Formula; Symmetry; Case; Functional; Remark; Result
SrPdAs; P6₃/mmc, no. 194; -; r2SCAN meta-GGA; -; "TCR at 300 K 0.35 % per K; volume resistivity at 77 K 6.3 μΩ cm; resistivity of a 8 nm nanowire along the most favorable of the three axes at 300 K 31 μΩ cm; current-weighted average electron MFP ⟨ℓ⟩ at 300 K 5.5 nm; transport relaxation time τ_tr (Drude model, 300 K) 7.2 fs; electronic part of the thermal conductivity at 300 K derived from the electrical resistivity via the W–F law 23 W/(m K)"
gamma-Bi₂WO₆; -; p-type conduction; HSE06+SOC; The holes are so heavy that they may hop rather than move in bands, which the calculation assumes; "Seebeck coefficient at 600 K and a carrier concentration of 1e+18 cm⁻³ 800 uV/K; Seebeck coefficient at 600 K and a carrier concentration of 1e+19 cm⁻³ 602 uV/K; Seebeck coefficient at 600 K and a carrier concentration of 1e+20 cm⁻³ 403 uV/K; Seebeck coefficient at 600 K and a carrier concentration of 1e+21 cm⁻³ 205 uV/K"